ZrCrAgS4 (P2/m) by PBEsol → magnetic moment 0.43 μB per atom
Fe5Co4Pd (P4/mmm) by r²SCAN → magnetic moment 2.29 μB per atom
CrAgSiO4 (Pnma) by r²SCAN → magnetic moment 0.43 μB per atom
HfCr3N4 (Pm-3m) by PBEsol (remark: not the ground state) → magnetic moment 1.01 μB per atom